First-principles data

We ran B3LYP-D4/C-PCM on the aqueous cleavage of the Ge-Si bond of GeH-Si at a corner of a ten-atom cage cut from silicon and capped with H, as on a (111) face, with Si elsewhere (a cluster model of SiGe) by HF2⁻ (direct mechanism with no adduct intermediate, 3 additional explicit waters, etchant concentration 1 mol/L) (remark: this method missed its lab check; ωB97M-V's barriers for Ge and SiGe are far above those from measured etch rates) and found that its Gibbs free energy rise ΔG (25 °C, between the two barrier-defining points of ωB97M-V) is 184.4 kJ/mol.
We ran B3LYP-D4/C-PCM on aqueous Si–N cleavage in a silicon nitride cluster model (ring Si(OH)<sub>2</sub>NH(SiH<sub>2</sub>NH), site Si(OH)<sub>2</sub>-NH, etchant H<sub>3</sub>PO<sub>4</sub>) (3 extra explicit H2O, [etchant] = 1 M, associative pathway) (remark: this method missed its lab check; rough, as its top isn't a saddle; ωB97M-V's Si-N barriers are far below those from measured etch rates) and found that its Gibbs free energy rise ΔG (25 °C, between the two barrier-defining points of ωB97M-V) is -2.0 kJ/mol.
When the H<sub>2</sub>SO<sub>4</sub>-promoted aqueous-phase hydrolysis of the Si-O linkage in the SiF<sub>3</sub>-OSiH<sub>3</sub> cluster representing SiO<sub>2</sub> (with 3 extra water molecules treated explicitly, 1 mol L⁻¹ preassembled etchant, via an associative pathway) is calculated with B3LYP-D4/C-PCM (remark: this method missed its lab check), the Gibbs free energy rise ΔG (25 °C, between the two barrier-defining points of ωB97M-V) is 42.7 kJ/mol.
When the wet-etch step in which aqueous F⁻ breaks the Ge-O bond of the GeO<sub>2</sub> cluster model GeCl(OH)<sub>2</sub>-OGeH<sub>3</sub> (3 extra explicit H2O, [etchant] = 1 M, associative pathway) is calculated with B3LYP-D4/C-PCM (remark: this method missed its lab check), the Gibbs free energy rise ΔG (25 °C, between the two barrier-defining points of ωB97M-V) is 59.3 kJ/mol.
When the aqueous cleavage of the Si-O bond of Si(OSiH3)2(NH2)-OSiH3 (a cluster model of silicon oxynitride) by water (3 further explicit waters, in pure water, associative path) is calculated with B3LYP-D4/C-PCM (remark: this method missed its lab check), the Gibbs free energy rise ΔG (25 °C, between the two barrier-defining points of ωB97M-V) is 89.8 kJ/mol.
When the aqueous cleavage of the Si-N bond of SiF3-NHSiH3 (a cluster model of silicon nitride) by HF with HCl (3 further explicit waters, etchant at 1 mol/L, its parts already together, associative path) is calculated with B3LYP-D4/C-PCM (remark: this method missed its lab check; ωB97M-V's Si-N barriers are far below those from measured etch rates), the Gibbs free energy rise ΔG (25 °C, between the two barrier-defining points of ωB97M-V) is 58.2 kJ/mol.
We ran B3LYP-D4/C-PCM on the Si(OH)<sub>3</sub>-N(SiH<sub>3</sub>)<sub>2</sub> + 2 HF reaction in water (Si–N cleavage, silicon nitride cluster model) (with 3 extra water molecules treated explicitly, 1 mol L⁻¹ preassembled etchant, via an associative pathway) (remark: this method missed its lab check; ωB97M-V's Si-N barriers are far below those from measured etch rates) and found that its Gibbs free energy rise ΔG (25 °C, between the two barrier-defining points of ωB97M-V) is 65.3 kJ/mol.
We ran B3LYP-D4/C-PCM on Mo-O bond breaking by HCl(aq) in MoO<sub>3</sub> modeled as a MoO<sub>2</sub>(OH)-OMoO<sub>2</sub>OH cluster (explicit solvation by 3 extra waters, 1 molar etchant in preassociated form, bond from metal to entering group formed first) (remark: this method missed its lab check; the metal has fewer neighbors than in many solids, so may react far more easily than its film; the metal may hold too few waters; ωB97M-V's barriers on metals are below measured ones; forms with a further bridge, which can be much lower, were left out) and found that its Gibbs free energy rise ΔG (25 °C, between the two barrier-defining points of ωB97M-V) is 84.2 kJ/mol.